{"compound": "three-step thermal Rh ALD on Rh(111) with (ethylcyclopentadienyl)(1,5-cyclooctadiene)rhodium(I) first, O2 second and CH3OH last", "system": "doses: 10 Pa for 2 s then 100 Pa for 10 s then 100 Pa for 10 s, with 5 s purges, cod: 1,5-cyclooctadiene", "method": "a mean-field microkinetic model on optB88-vdW//rev-vdW-DF2 (worse than guessing on published processes)", "remark": "this model missed its lab check; the model has no sink for the precursor's carbon, so any that stays limits growth; self-limited growth", "net growth per cycle (GPC) of Rh at 200 °C [atoms/nm²]": 0.74, "net growth per cycle (GPC) of Rh at 300 °C [atoms/nm²]": 1.2, "net growth per cycle (GPC) of Rh at 400 °C [atoms/nm²]": 1.2}
{"compound": "RhSi deposition by thermal ALD on (011)-oriented, silicon-terminated RhSi (isostructural with MnP, b < a < c) exposed to [RhCl(PF3)2]2 and then Si2H6 in each cycle", "system": "doses: 10 Pa for 2 s then 100 Pa for 10 s, with 5 s purges", "method": "a mean-field microkinetic model on RPBE//rev-vdW-DF2 (worse than guessing on published processes)", "remark": "this model missed its lab check; growth from the precursor alone may be false; some by-products' volatility is assumed; saturation is unsure, as dense layers rebuild the surface; no growth of RhSi; that may be false, as this functional puts deposition too far uphill; not yet steady", "net growth per cycle (GPC) of Rh at 100 °C [atoms/nm²]": 0.00, "net growth per cycle (GPC) of Si at 100 °C [atoms/nm²]": 0.032}